Simulation summary

r²SCAN+rVV10 predicts that the strontium nickel germanide Sr2Ni2Ge (space group R-3m, No. 166) has a strontium 4d density of states at the Fermi energy per eV per strontium atom of 0.65, a nickel 3d density of states at the Fermi energy per eV per nickel atom of 0.52, a germanium 4s density of states at the Fermi energy per eV per germanium atom of 0.028 and a germanium 4p density of states at the Fermi energy per eV per germanium atom of 0.37.

r²SCAN + spin-orbit coupling gives NbAsO4 (space group P21, No. 4) an E_g (r2SCAN+SOC) of 3.16 eV.